Simulation summary

Compound, Symmetry, System, Theory, Remark, Result
NbMoSi, #62, "neutral molybdenum vacancy (VMo), 24-atom cell", hybrid DFT (HSE06), -, DOS within ~0.4 eV of EF 0.437 states/eV per atom
HfPd8Al2, #71, "neutral palladium vacancy (VPd) (next to 2 Al, 2 Hf and 8 Pd), 33-atom cell", hybrid DFT (HSE06), -, DOS within ~0.4 eV of EF 0.255 states/eV per atom
ZrTi3Fe4, P4/mmm, "neutral Zr-on-Fe antisite, 32-atom cell", r²SCAN+rVV10, doubtful, DOS within ~0.4 eV of EF 0.488 states/eV per atom
Ba2Pt6BSb, #166, "neutral platinum vacancy (VPt), 30-atom cell", rev-vdW-DF2, -, DOS within ~0.4 eV of EF 0.440 states/eV per atom
Ir2Ga, #10, "cobalt atom occupying an iridium lattice site (CoIr) (next to 6 Ga and 7 Ir), 1 in 16", vdW-DF2, -, DOS within ~0.4 eV of EF 0.619 states/eV per atom
Ta2W5MoN8, P1, "Cl substituting for N (site 8 of 8), 1 in 16", DFT (PBEsol), -, DOS within ~0.4 eV of EF 0.439 states/eV per atom
ScHCl, #166, "tungsten atom occupying a scandium lattice site (WSc), 1 in 8", rVV10, -, DOS within ~0.4 eV of EF 0.391 states/eV per atom
Hf4Zr4C4N, #12, -, DFT (PBEsol), "doubtful: the average over energy may be far from the value at the Fermi level itself, and can even change the other way", DOS within ~0.4 eV of EF 0.365 states/eV per atom
CoNb3S6, #182, -, hybrid DFT (HSE06), -, DOS within ~0.4 eV of EF 0.164 states/eV per atom
BaLaSb, #139, "neutral nitrogen interstitial (N_i), 30-atom cell", r²SCAN-L, -, DOS within ~0.4 eV of EF 1.047 states/eV per atom
TiAu3Zn3, #148, -, DFT (LDA), -, DOS within ~0.4 eV of EF 0.603 states/eV per atom; largest single-site spin moment (m_max) 0.000 Bohr magnetons
Hf2Ge, #140, "lanthanum atom occupying a hafnium lattice site (LaHf), 1 in 16", WC, -, DOS within ~0.4 eV of EF 0.528 states/eV per atom
BaLaO, #129, "neutral oxygen vacancy (VO), 24-atom cell", hybrid DFT (HSE06), -, DOS within ~0.4 eV of EF 0.980 states/eV per atom
ZrPdAg, #129, -, DFT (LDA), -, DOS within ~0.4 eV of EF 0.643 states/eV per atom
PdAu7, #225, "platinum atom occupying a palladium lattice site (PtPd), 1 in 4", optPBE-vdW, -, DOS within ~0.4 eV of EF 0.295 states/eV per atom
Fe13Ga3, #38, "germanium atom occupying a gallium lattice site (GeGa) (next to 12 Fe and 2 Ga), 1 in 6", r²SCAN+rVV10, -, DOS within ~0.4 eV of EF 0.517 states/eV per atom; DOS spin polarization near EF -36.29 %; net magnetic moment of the simulation cell (spin only) 67.6 Bohr magnetons; largest single-site spin moment (m_max) 2.808 Bohr magnetons
Ti3HfCN3, #221, "neutral nitrogen-on-carbon antisite (NC), 32-atom cell", hybrid DFT (HSE06), -, DOS within ~0.4 eV of EF 0.319 states/eV per atom
Mg3AuN, #221, "neutral interstitial magnesium (Mg_i), 40-atom cell", vdW-DF2, doubtful, DOS within ~0.4 eV of EF 0.313 states/eV per atom
PtNi3Ge2, #99, "lead atom occupying a germanium lattice site (PbGe) (next to 5 Ni and 4 Pt), 1 in 8", hybrid DFT (HSE06), -, DOS within ~0.4 eV of EF 0.209 states/eV per atom
HfPtGa6, #166, "neutral interstitial hafnium (Hf_i), 32-atom cell", DFT (r2SCAN), -, DOS within ~0.4 eV of EF 0.318 states/eV per atom
Sc6Al2N, #225, -, LAK, -, DOS within ~0.4 eV of EF 0.821 states/eV per atom
V5Pd, C2/m, "Ag substituting for Pd, 1 in 4", DFT (r2SCAN), -, DOS within ~0.4 eV of EF 0.988 states/eV per atom
WSi5C6, #3, "boron atom occupying a carbon lattice site (BC) (next to 3 Si and 1 W), 1 in 12", GFN1-xTB (tight binding), -, DOS within ~0.4 eV of EF 0.404 states/eV per atom
SrCa2Zn9, C2/m, "Ta substituting for Ca, 1 in 6", rMS-RPBEl, -, DOS within ~0.4 eV of EF 0.456 states/eV per atom
Ba2AuCu, #38, "neutral gold vacancy (VAu), 24-atom cell", DFT (PBEsol), -, DOS within ~0.4 eV of EF 0.767 states/eV per atom
Cu4ZnAl3, #51, "indium atom occupying an aluminum lattice site (InAl) (site 1 of 3), 1 in 12", hybrid DFT (HSE06), -, DOS within ~0.4 eV of EF 0.174 states/eV per atom
γ-TiCu, -, "manganese atom occupying a titanium lattice site (MnTi), 1 in 16", r²SCAN+rVV10, -, DOS within ~0.4 eV of EF 0.575 states/eV per atom; DOS spin polarization near EF 7.18 %; net magnetic moment of the simulation cell (spin only) 2.11 Bohr magnetons; largest single-site spin moment (m_max) 3.689 Bohr magnetons
ordered LaIr2In0.5Ga1.5, #115, "ruthenium atom occupying an iridium lattice site (RuIr) (site 1 of 3), 5% Ru", DFT (r2SCAN), -, DOS within ~0.4 eV of EF 0.448 states/eV per atom
BaNiGe3, Fmm2, -, OFR2, -, DOS within ~0.4 eV of EF 0.386 states/eV per atom
Ga4Al4N7As, #8, "zinc atom occupying an aluminum lattice site (ZnAl) (site 1 of 4), 1 in 8", DFT (LDA), -, DOS within ~0.4 eV of EF 0.018 states/eV per atom
ordered Zr0.5Ti1.5VSi3, #6, "neutral zirconium-on-titanium antisite (Zr_Ti) (next to 8 Si, 2 Ti and 2 Zr), 24-atom cell", hybrid DFT (HSE06), -, DOS within ~0.4 eV of EF 0.462 states/eV per atom
RuCuSn4, Fmmm, -, hybrid DFT (HSE06), -, DOS within ~0.4 eV of EF 0.310 states/eV per atom